First-principles data

| formula | space group | case | method | remark | ΔH_f [eV atom⁻¹] |
|---|---|---|---|---|---|
| HfZrGeSiO8 | P2 | 2 + 2 superlattice | PBEsol | doubtful: it includes the strain energy of another functional's geometry | -2.96 |
| NbS2 | - | sheet | PET-OMat-S (machine-learned potential) | doubtful: it includes the strain energy of another functional's geometry | -1.02 |
| trigonal AuCu2Ag | P3m1, trigonal | - | PBE+D3(BJ)+SOC | doubtful: it includes the strain energy of another functional's geometry | 0.08 |
| orthorhombic Pd2PtMnFe4 | Pmmm, orthorhombic | 1/1 superlattice | SevenNet-0 (machine-learned potential) | - | -0.08 |
| FeNiB2 | Amm2 | - | LDA | - | -0.43 |
| tulameenite (CuPt2Fe) | - | - | RPBE | not the ground state; doubtful: it includes the strain energy of another functional's geometry | -0.19 |
| tetragonal SnPbSeS | P4/mmm, tetragonal | - | PW91 | doubtful: it includes the strain energy of another functional's geometry | -0.54 |
| half-Heusler NiTiSi | - | - | LDA | - | -0.84 |
| monoclinic InTlCu2Se2S2 | C2, monoclinic | 1/1 superlattice | PBE | - | -0.36 |
| trigonal Sc2YN3 | P-3m1, trigonal | - | PBEsol | - | -1.98 |
| tetragonal WSiC2 | I-42d, tetragonal | - | LDA | doubtful: it includes the strain energy of another functional's geometry | 0.44 |
| trigonal ordered RbAu3PI0.5Br0.5 | P3m1, trigonal | 2/2 superlattice | AM05 | - | -0.21 |